compound, space group, system, method, result
MnCoPt2Ni2, P2/m, -, r2SCAN meta-GGA, lattice parameter a 4.438 angstrom; cell length b 2.713 angstrom; unit-cell edge length c 6.450 angstrom; density 13.31 g/cm3; mean nearest-neighbour (NN) spacing 2.578 angstrom; interaxial angle β in the conventional cell 93.35 °
La-Ni-Bi compound La₄Ni₃Bi₈, #115, "Sn_Bi center (site 2 of 4), site fraction 1/16", r2SCAN meta-GGA, lattice parameter a 4.570 angstrom; unit-cell edge length c 19.98 angstrom; average of the 8 shortest interatomic distances from the doping site 3.370 angstrom; ΔV/V (per-atom volumes) -0.428 %